Calculated properties

Formula, Case, Method, Remark, Result
Co(tmeda)Cl2 adsorbed on Si-terminated CoSi2(111), tmeda: tetramethylethylenediamine, rev-vdW-DF2, "some starts fell apart, so it may be short-lived", "d_min(Co–Si), adsorbate Co to surface Si 2.35 Å; shortest bond from adsorbate Co to surface Co 2.45 Å; d_min(Cl–Si), adsorbate Cl to surface Si 2.25 Å; longest carbon-nitrogen bond length in the adsorbate 1.50 Å; d(C–C) in the adsorbate 1.52 Å; intramolecular Co–N bond length of the adsorbed species 2.12 Å"
Co(Me-amd)2 adsorbed on Co/Si-terminated CoSi(100), "Me-amd: N,N'-dimethylacetamidinate", rev-vdW-DF2, -, "d_min(Co–Si), adsorbate Co to surface Si 2.21 Å; shortest bond from adsorbate Co to surface Co 2.49 Å; d_min(N–Co), adsorbate N to surface Co 1.96 Å; d_min(N–Si), adsorbate N to surface Si 1.87 Å; longest cobalt-nitrogen bond length in the adsorbate 2.18 Å; longest carbon-nitrogen bond length in the adsorbate 1.48 Å"